| Compound | System | Theory | Remark | Result |
|---|---|---|---|---|
| Si–Xe pair (neutral atoms, isolated) | pair energy minus the sum of the isolated-atom energies, lowest state found | scalar-relativistic PBE0 | not checked against measurements | interatomic potential at 0.25 Å 7982.3 eV; interatomic potential at 0.3 Å 5328.0 eV; interatomic potential at 0.35 Å 3666.0 eV; interatomic potential at 0.4 Å 2579.8 eV; interatomic potential at 0.45 Å 1872.1 eV; interatomic potential at 0.5 Å 1399.8 eV |
| Mg substituting for one Mo atom at a depth of 1.1 Å in Si-terminated tetragonal MoSi₂(112) | Mg shifts off the site during geometry optimization | BEEF-vdW on rescaled rev-vdW-DF2 geometries | the same calculation in rev-vdW-DF2 missed its lab check on pure metals | substitutional energy of Mg at the Mo site (μ_Mg and μ_Mo from the pure solids) 2.47 eV; segregation energy ΔE_seg referenced to a like site 5.0 Å beneath the surface (negative values favour this site) -0.55 eV |
| Mo at the coincidence interface of Rh(111) with O-terminated α-quartz SiO2(0001) | most stable site, one solute atom per 0.81 nm², matched at 13:4 surface cells, rotated by 13.9°, SiO2 strained by -1.5% and -1.5% | r2SCAN meta-GGA | an idealized interface, with no sites tried inside the SiO2 | closest Mo-O separation at the solute atom 2.02 Å; closest Mo-Rh separation at the solute atom 2.64 Å; Bader charge of the molybdenum solute 1.45 e; Hirshfeld spin moment of the Mo solute 0.00 Bohr magnetons; Voronoi volume of the Mo solute 12.5 Å^3 |
| amorphous 2:1:3 indium-gallium-zinc oxide | O atom (bonded to 2 In and 1 Zn; 3.88 Å from the defect) at interstitial H (charge -1; as a hydroxyl; nearest metals Zn at 2.3 Å, Zn at 2.4 Å, Zn at 2.5 Å, In at 2.5 Å and Zn at 2.7 Å) | r2SCAN meta-GGA | not checked against measurements; a learned potential made the glass; it may ionize in a larger cell; metals trap two of the electrons, and in HSE06 such forms are almost never as stable as charge +1; includes a lasting rearrangement of the glass; without the cell's charged background, about 0.2 eV higher per unit of positive charge; with the core hole its sign may differ | initial-state ΔBE(O 1s) vs. the O mean in the defect-free film -1.29 eV; initial-state chemical shift of the O 1s XPS binding energy from the same atom's defect-free value -0.12 eV |